First-principles data

An O atom (bonded to 3 In and 1 Ga; 3.38 Å from the defect) at an O vacancy holding one H (charge -1; as H on metal; the missing O was bonded to 1 In, 1 Ga and 1 Zn; nearest metals Zn at 1.5 Å, Ga at 1.8 Å, In at 2.0 Å, Ga at 2.7 Å and Zn at 3.5 Å) in amorphous In-Ga-Zn-O (In:Ga:Zn = 2:1:1) was studied in LAK on r2SCAN geometries (remark: such values missed their lab check; a learned potential made the glass; the structure isn't a minimum in HSE06; it may ionize in a larger cell; metals trap two of the electrons, and in HSE06 such forms are almost never as stable as charge +1), where its electric quadrupole coupling constant C_Q of the O-17 nucleus equals -2.26 MHz. Within DFT (r2SCAN), amorphous gallium zinc oxide (Ga:Zn = 5:1 in atomic ratio) with interstitial oxygen (at a site where it rests at charge 0 as a peroxide ion, with O bonded to Ga at 1.98 Å, Zn at 2.02 Å, and O bonded to Ga at 1.89 Å, Zn at 2.06 Å) (remark: a learned potential made the glass; not checked against measurements, and a related check on crystals missed; a single hole may be bound too weakly; one site in one model; includes a lasting rearrangement of the glass) is found to have a correlation energy U including structural relaxation of -0.44 eV. Within r2SCAN+rVV10//rev-vdW-DF2, C2H5 on the hfac-covered Rh(111) surface (1.3 hfac nm⁻²) (1.57 nm² cell, hfac: hexafluoroacetylacetonate) (remark: the same calculation in rev-vdW-DF2 missed its lab check on clean surfaces; the slab's lower magnetic state isn't used; the clean surface's cell may differ in width) is found to have a change in adsorbate binding energy from the clean surface (positive = weakened, negative = strengthened) of -0.18 eV. Within DFT (r2SCAN), the point defect Sn_Al in alpha-alumina in R-3c (net spin 0 μB at charge +1 and 1 μB at charge 0) (remark: one charge is never the lowest (negative U); such barriers missed their lab check, and real ones can be far lower) is found to have a Marcus barrier height for electron trapping at the defect with charge +1 of 0.01 eV, a ΔE_b for hole capture, q = 0 (classical, from potential energy curves along the configuration coordinate) of 2.26 eV and an activation barrier for capture of a hole at charge 0, Marcus model of 1.67 eV. An O atom (neighbours Ga at 1.79 Å (which has 4 O), Zn at 2.01 Å (5 O), In at 2.06 Å (5 O)) in amorphous In-Ga-Zn oxide (In:Ga:Zn = 3:2:1) (defect-free, quenched sample 6, 1 eV broadening, energy scale calibrated to ZnO's measured peak) was studied in r2SCAN with a full core hole (remark: not checked against measurements; a learned potential made the glass), where its O K-edge absorption cross section at the 1st of 4 peaks equals 0.94 Mb, its cross section at the 2nd of 4 maxima in the O K-edge NEXAFS equals 0.91 Mb, its O K-edge XAS peak height (absolute cross section, 3rd of 4 peaks) equals 0.55 Mb and its absolute height of the 4th of 4 oxygen K-edge XAS peaks equals 0.39 Mb. initially bare anatase TiO2(001), after adsorbing 1.6 HF per nm² (1.28 nm² cell) was studied in r2SCAN+rVV10 (remark: a rebuilt layer, which a real surface needn't reach; the starting surface has a lower form), where its highest occupied energy level in the top half of the slab with respect to vacuum equals -7.86 eV and its conduction band minimum of the slab's upper half relative to vacuum equals -5.29 eV. An O atom (bonded to 3 In; 2.97 Å from the defect) at an O vacancy holding one H (charge +1; as H on metal; the missing O was bonded to 2 In and 1 Ga; nearest metals Ga at 2.0 Å, In at 2.1 Å, In at 2.2 Å, In at 3.4 Å and In at 3.6 Å) in amorphous In-Ga mixed oxide with a molar In-to-Ga ratio of 2:1 was studied in LAK on r2SCAN geometries (remark: such values missed their lab check; a learned potential made the glass; includes a lasting rearrangement of the glass), where its electric quadrupole coupling constant C_Q of the O-17 nucleus equals 5.58 MHz. a reaction intermediate of NbHCl4 + BH3 → NbH2Cl3 + BH2Cl (ligand exchange, gas phase) (singlet, with both the old and the new bonds) was studied in ωB97X-D3(BJ), where its scissile Nb–Cl bond distance equals 2.58 angstrom, its Mayer bond order (MBO) of the Nb–Cl bond cleaved during the reaction equals 0.48, its scissile B–H bond distance equals 1.28 angstrom, its Mayer bond order (MBO) of the B–H bond cleaved during the reaction equals 0.61, its r_Nb–H (bond formed during the reaction) equals 1.95 angstrom and its Mayer bond order of the new Nb–H bond made by the reaction equals 0.33. an S vacancy near the interface of amorphous SiO2 on monolayer MoS2 (1.5 Å into the monolayer MoS2 from interface 1, at a site bonded to 3 Mo, Fermi level at the VBM of monolayer MoS2, against orthorhombic S8) was studied in r2SCAN+rVV10 (remark: one site in one model; a broken-symmetry spin state; not checked against measurements), where its formation energy (q = -1) equals 4.34 eV. Within DFT (r2SCAN), an In atom (bonded to 5 O; 3.95 Å from the defect) at interstitial H (charge +1; as a hydroxyl; nearest metals Ga at 2.4 Å, Ga at 2.6 Å, In at 2.7 Å, Ga at 2.8 Å and Ga at 3.0 Å) in amorphous In-Ga-Zn-O (In:Ga:Zn = 2:3:1) (remark: not checked against measurements; a learned potential made the glass; without the cell's charged background, about 0.2 eV higher per unit of positive charge; with the core hole its sign may differ) is found to have an initial-state contribution to the In 1s binding energy shift from the average over In atoms in the defect-free film of 0.28 eV and a change in the atom's initial-state In 1s binding energy on introducing the defect of -0.12 eV. The (Al_Hf–H_i) defect complex in polar orthorhombic hafnium oxide in Pca2_1 (charge +1, spin 1/2, about C1 symmetry, nucleus: O with 1 H at 0.98 Å, 1 Al at 1.94 Å and 2 Hf at 2.37 to 2.57 Å, 2.73 Å from the atom with the most spin) was studied in hybrid DFT (HSE06) (remark: a lower, rearranged state exists; the electron may be partly the host's own), where its isotropic hyperfine parameter a for ¹⁷O equals -6.88 MHz, its anisotropic part b of the ¹⁷O hyperfine interaction (A∥ = a_iso + 2b) equals -3.98 MHz, its electric quadrupole interaction constant eQV_zz/h of O-17 equals -4.84 MHz, its η_Q equals 0.89, its Voronoi spin population of the atom equals 0.019 electrons and its s-orbital spin population in the atom's PAW sphere equals 0.001 electrons. Within hybrid DFT (HSE06), a Si dangling bond (backed by three Si, a centre of the Pb family) with P in place of the Si near the interface of SiO2 on fully strained Si0.75Ge0.25(110) (a_∥ = a_Si) (1.0 Å into the Si0.75Ge0.25 from interface 1) (remark: one site in one model; shallow levels aren't counted) is found to have a stable charge from the valence band maximum to the conduction band minimum of Si0.75Ge0.25 of 0.00 e. Within r2SCAN with a full core hole, an O atom (neighbours Zn at 1.91 Å (which has 4 O), In at 2.04 Å (4 O), In at 2.11 Å (5 O); 2.33 Å from the defect) at an O vacancy (charge 0; the missing O was bonded to 2 In and 2 Zn; nearest metals Zn at 1.5 Å, In at 1.9 Å, In at 2.3 Å, Zn at 2.3 Å and Zn at 3.5 Å) in amorphous In-Ga-Zn-O (In:Ga:Zn = 3:1:1) (remark: such values missed their lab check; a learned potential made the glass; it may ionize in a larger cell) is found to have an O K-edge onset energy relative to that of the same atom in the defect-free cell of -0.27 eV and a change in oxygen K-edge X-ray absorption centroid energy from that of the same atom without the defect of -0.09 eV. The point defect Ta_C in 4H-silicon carbide (4H polytype, quasi-cubic (k) C site, charge +2, 1 unpaired electron, Ta relaxed off the site, no free-carrier scattering, 1e20 defects/cm³, averaged over directions) was studied in r2SCAN + T-matrix and Boltzmann transport (remark: this method missed its lab check on dopants that give free carriers; the defect's scattering is probably a little low; leaves out scattering by the defect's spin or reorientation), where its phonon thermal conductivity at 200 K equals 131 W/m·K, its phonon thermal conductivity at 400 K equals 76.9 W/m·K and its phonon thermal conductivity at 600 K equals 59.3 W/m·K. Within DFT (r2SCAN), cleavage through a sheet of interstitial F in the (111) plane of Ir in Fm-3m (3.91 F per nm² or 1 per 4 primitive cells of the plane, neutral cell, cut between atomic planes 2.22 Å apart) (remark: r2SCAN probably overstates the clean faces' magnetism) is found to have an unrelaxed cleavage energy at full separation of 2.036 J/m². Within ωB97M-V//ωB97X-D3(BJ), the gas-phase dissociation Zr(tBu)(OMe)3⁻ → Zr(OMe)3⁻ + tBu (remark: not checked against measurements; the ion is at best metastable) is found to have a dissociation energy at 0 K of 1.97 eV. Sb migration by the interstitial mechanism in TaC in Fm-3m was studied in DFT (r2SCAN), where its Bader charge of Sb in the lowest-energy configuration equals -0.36 e, its m_Sb, lowest-energy state equals 0 μB, its ΔV_rel (ground state) equals 30.3 Å³, its minimum Sb-C distance in the ground state equals 2.10 angstrom and its minimum Sb-Ta distance in the ground state equals 2.54 angstrom. the decomposition of Si2H6* to SiH3SiH2* + H* over silicon-terminated tetragonal MoSi2(112) with preadsorbed oxygen (7.3 atoms/nm²) (1.24 nm² cell) was studied in optB88-vdW//rev-vdW-DF2 (remark: not checked against measurements; the surface itself rearranges; the layer rearranges into a lower form than its reference; may include a further rebuilding of the surface), where its surface reaction energy ΔE, each adsorbate in its own cell equals -0.34 eV. Within ωB97X-D3(BJ), the transition state of the gas-phase abstraction Ni(tmeda)Cl2 + F → Ni(CH3N(CH3)CH2CHN(CH3)CH3)Cl2 + HF (doublet path; tmeda: tetramethylethylenediamine) (remark: spin-contaminated) is found to have an imaginary-mode wavenumber (magnitude) of 246 cm^-1, a Ni–F distance for the extra bond between the two reactants of 1.95 angstrom, a bond order (Mayer) of the additional Ni···F bonding interaction between the reactants of 0.42, a Σq_Hirshfeld (atoms of reactant 1) of 0.33 e and a summed atomic spin populations Σρ_spin of the reactant 1 fragment of 1.02. Within HSE06 on r2SCAN geometries, an In atom (bonded to 6 O at 2.03 to 2.48 Å) in amorphous In-Zn mixed oxide with a molar In-to-Zn ratio of 5:1 (defect-free, quenched sample 5) (remark: such values missed their lab check, which had only other elements; a learned potential made the glass) is found to have a ¹¹⁵In nuclear quadrupole coupling constant (C_Q) of -349 MHz. Sc on La's site in hexagonal La2O3 in P-3m1 (charge -1, spin 1/2, about Cs symmetry, nucleus: Sc with 4 O at 2.00 to 2.02 Å, part of the defect, 3.52 Å from the atom with the most spin) was studied in hybrid DFT (HSE06) (remark: not checked against measurements; the cell is far too small for this state), where its nuclear quadrupole coupling constant of ⁴⁵Sc equals -32.8 MHz and its η_Q equals 0.05. Within ωB97M-V without VV10//ωB97X-D3(BJ), gaseous Sb(SMe)3 (name: tris(methanethiolato)antimony) (remark: not checked against measurements) is found to have a mean static electronic polarizability ⟨α⟩ of 22.0 Å³. An O atom (neighbours Ga at 1.86 Å (which has 4 O), Ga at 1.87 Å (4 O), Ga at 1.92 Å (4 O); 2.07 Å from the defect) at an O vacancy (charge +2; the missing O was bonded to 3 Ga; nearest metals Ga at 2.1 Å, Ga at 2.2 Å, Ga at 3.0 Å, Ga at 3.1 Å and Ga at 3.3 Å) in glassy Ga2O3 was studied in r2SCAN with a full core hole (remark: such values missed their lab check; a learned potential made the glass), where its O K-edge onset energy relative to that of the same atom in the defect-free cell equals 0.46 eV and its change in oxygen K-edge X-ray absorption centroid energy from that of the same atom without the defect equals -0.29 eV. Within r2SCAN ΔSCF on r2SCAN+rVV10 geometries, a C atom (bonded to 3 H and C; one of 2 alike) of intact adsorbed AlMe2(OiPr) on clean GaN(10-10) surface (coverage 1.01 per nm²) (remark: not checked against measurements; at best metastable, as a reacted form is lower) is found to have a C 1s XPS chemical shift vs. C bonded to 3 H and one C in gaseous Me2Al(OiPr) of -0.79 eV, an initial-state part of the C 1s shift (relative to C bonded to 3 H and C in gaseous AlMe2(OiPr)) of 0.43 eV and a screening contribution to the C 1s CLS vs. C bonded to 3 H and C in gas-phase Me2AlOiPr of -1.22 eV.